1. NiAl2S4 (space group C2/m): DFT (r2SCAN) (remark: not the ground state; doubtful) density of states within about 0.2 eV of the Fermi energy 0.444 states/eV per atom
2. Li2CdPbO4 (space group Imma), 62% unlike-species pairs, Imma ordering: MS0 density of states within about 0.4 eV of the Fermi energy 0.317 states/eV per atom
3. GeBi2Te4 (space group R-3m), [11-20] axis strained by -3.6%, remaining dimensions unchanged: rVV10 (remark: doubtful) average electron effective mass 0.12 m0
4. In4PSb3 (space group I222): DFT (r2SCAN) (remark: doubtful: it includes the strain energy of another functional's geometry) heat of formation 0.03 eV atom⁻¹